First-principles data

DFT (r2SCAN) predicts that the (101) surface of Li₂PbO₃ [C2/c] has a VBM depth below vacuum of 6.1 eV. DFT (r2SCAN) predicts that the (100) surface of SnN₂ [Pa-3] has a VBM depth below vacuum of 4.2 eV. DFT (r2SCAN) gives the (001) surface of matlockite-type BaClF [P4/nmm] a VBM depth below vacuum of 7.6 eV. DFT (r2SCAN) predicts that the (10-14) surface of TlY(BO₃)₂ [R-3] has a VBM depth below vacuum of 6.7 eV. DFT (r2SCAN) predicts that the (10-10) surface of 2H-AgInO₂ [P6₃/mmc] has a VBM depth below vacuum of 5.7 eV. DFT (r2SCAN) predicts that the (02-1) surface of Sr8RhZr7O24 [P-1] has a VBM depth below vacuum of 4.0 eV. DFT (r2SCAN) predicts that the (0001) surface of Bi₂Ge₂Se₅ [P-3m1] has a VBM depth below vacuum of 5.6 eV. r²SCAN+rVV10 gives the (010) surface of orthorhombic LiInSe₂ a VBM depth below vacuum of 6.2 eV. DFT (r2SCAN) gives the (110) surface of Ga₂Si₂O₇ [C2/m] a VBM depth below vacuum of 8.2 eV. r²SCAN+rVV10 predicts that the (001) surface of DyAgTe₂ [P-42₁m] (remark: 4f levels left out) has a VBM depth below vacuum of 5.4 eV. r²SCAN+rVV10 predicts that the (101) surface of scheelite-type LiBiF₄ has a VBM depth below vacuum of 7.9 eV. DFT (r2SCAN) predicts that the (001) surface of Tl₂Ag₂GeTe₄ [Ibam] has a VBM depth below vacuum of 4.1 eV. DFT (r2SCAN) predicts that the (11-2) surface of NdIO₅ [C2/c] (remark: 4f levels left out) has a VBM depth below vacuum of 7.0 eV. DFT (r2SCAN) gives the (010) surface of Zn₂InPN₄ [Pmn2₁] a VBM depth below vacuum of 5.2 eV. DFT (r2SCAN) predicts that the (010) surface of HgV₂O₆ [Pbcn] has a VBM depth below vacuum of 8.1 eV. DFT (r2SCAN) predicts that the (100) surface of Zn₂VN₃ [Cmc2₁] has a VBM depth below vacuum of 5.4 eV. r²SCAN+rVV10 predicts that the (001) surface of TiSe3 [P21/m] has a VBM depth below vacuum of 5.1 eV. r²SCAN+rVV10 predicts that the (100) surface of Cs₂CO₃ [P2₁/c] has a VBM depth below vacuum of 3.9 eV. DFT (r2SCAN) predicts that the (010) surface of Ba₂Y₂O₅ [Pbam] has a VBM depth below vacuum of 4.2 eV. DFT (r2SCAN) gives the (10-10) surface of K3V5O14 [P31m] a VBM depth below vacuum of 7.1 eV. r²SCAN+rVV10 gives the (10-14) surface of CsSbTe₂ [R-3m] a VBM depth below vacuum of 4.1 eV. r²SCAN+rVV10 gives the (010) surface of K2ZrTe3 [P21/c] a VBM depth below vacuum of 2.8 eV. DFT (r2SCAN) gives the (100) surface of PrOS [Cmce] (remark: 4f levels left out) a VBM depth below vacuum of 5.6 eV. r²SCAN+rVV10 predicts that the (010) surface of CsYHgSe3 [Cmcm] has a VBM depth below vacuum of 3.0 eV.